Computed values

| Crystal | System | Functional | Remark | Energy of the substitutional Hf above the most stable state of Hf there [eV] | Energy of the pair of substitutional Hf and a vacancy on Cu sites above the most stable state of Hf there [eV] |
|---|---|---|---|---|---|
| Hf diffusion along the coincidence interface of Cu(111) with bcc Ta(110) | matched at 14:10 surface cells, rotated by 10.2°, Ta strained by 3.1% and -2.7% | RPBE | the same calculation in r2SCAN missed its lab check; an idealized interface | 0.00 | 0.13 |